Computed values

[r2SCAN] HfMoSb₄ (010) surface (space group Cm), 5.4 Å slab: mean distance to the nearest neighbour = 2.785 Å, distance between the film's outermost nuclei = 4.200 Å, shortest distance between two atoms = 2.657 Å
[HSE06] AlLiSe₂ (110) surface (space group I-42d), 10.3 Å slab: mean distance to the nearest neighbour = 2.386 Å, distance between the film's outermost nuclei = 8.954 Å, shortest distance between two atoms = 2.241 Å
[PBEsol] Bi₂Fe (101) surface (space group I4/mcm), 6.5 Å slab: mean distance to the nearest neighbour = 2.643 Å, distance between the film's outermost nuclei = 4.784 Å, shortest distance between two atoms = 2.444 Å
[PBEsol] Nb4CrSi3, (101) film, about 9 Å thick, with Ta for the outermost Nb: mean distance to the nearest neighbour = 2.486 Å, height between the outermost atoms = 7.302 Å, distance from a replaced site to the nearest atom of the rest of the film = 2.557 Å
[r2SCAN] B1 CTa (001) surface, 8.9 Å slab: mean distance to the nearest neighbour = 2.131 Å, distance between the film's outermost nuclei = 6.804 Å, shortest distance between two atoms = 2.036 Å
[r2SCAN] Hf₅MoRu₄ (101) surface (space group P4/mmm), 12.6 Å slab: mean distance to the nearest neighbour = 2.695 Å, distance between the film's outermost nuclei = 11.88 Å, shortest distance between two atoms = 2.561 Å
[PBEsol] CoGePt (11-20) surface (space group P3m1), 4.0 Å slab: mean distance to the nearest neighbour = 2.412 Å, distance between the film's outermost nuclei = 2.351 Å, shortest distance between two atoms = 2.296 Å
[r2SCAN] La₂Ni₂Sn (100) surface (space group P4/mbm), 3.7 Å slab: mean distance to the nearest neighbour = 2.510 Å, distance between the film's outermost nuclei = 2.781 Å, shortest distance between two atoms = 2.391 Å
[PBEsol] Cr₂V₃W₆, slab model of the (110) surface, around 8 Å in thickness, indices relative to the ordered structure's axes, outermost Cr exchanged for Mo: mean distance to the nearest neighbour = 2.539 Å, height between the outermost atoms = 7.726 Å, distance from a replaced site to the nearest atom of the rest of the film = 2.512 Å
[PBEsol] CuSnBiTe3 (space group P21/m), (100) surface, 9.0 Å film: mean distance to the nearest neighbour = 2.800 Å, distance between the film's outermost nuclei = 7.284 Å, shortest distance between two atoms = 2.564 Å
[PBEsol] Au₃Cu, slab model of the (0001) surface, approximately 12 Å in thickness, {0001}-oriented in the parent hexagonal frame, zinc in place of the outermost gold: mean distance to the nearest neighbour = 2.700 Å, height between the outermost atoms = 9.139 Å, distance from a replaced site to the nearest atom of the rest of the film = 2.737 Å
[r2SCAN] AgIn₂Sc₃ (110) surface (space group P4/mmm), 4.7 Å slab: mean distance to the nearest neighbour = 2.904 Å, distance between the film's outermost nuclei = 2.712 Å, shortest distance between two atoms = 2.769 Å
[HSE06] AsCs₂Tl (010) surface (space group Amm2), 8.4 Å slab: mean distance to the nearest neighbour = 3.176 Å, distance between the film's outermost nuclei = 6.477 Å, shortest distance between two atoms = 2.769 Å
[HSE06] F₃FeNa (100) surface (space group Pnma), 8.5 Å slab: mean distance to the nearest neighbour = 2.033 Å, distance between the film's outermost nuclei = 7.502 Å, shortest distance between two atoms = 1.898 Å
[r2SCAN] Rh₃Y₂Zr (10-10) surface (space group P-3m1), 4.1 Å slab: mean distance to the nearest neighbour = 2.700 Å, distance between the film's outermost nuclei = 2.989 Å, shortest distance between two atoms = 2.633 Å
[PBEsol] Sr2Pd2Bi3, (100) film, about 11 Å thick (on the ordered crystal's own axes), with As for the outermost Bi: mean distance to the nearest neighbour = 2.791 Å, height between the outermost atoms = 8.032 Å, distance from a replaced site to the nearest atom of the rest of the film = 2.465 Å